- germanium telluride (R3m), polar rhombohedral structure, in compression along [10-10], other stresses relaxed: HSE06 on r2SCAN geometries (remark: not checked against measurements; a rough estimate, from a coarse k-mesh; the functionals may not fail in the same way; in r2SCAN an instability sets in before the peak) estimated ideal compressive strength σc (stress at the r2SCAN peak strain) 8.32 GPa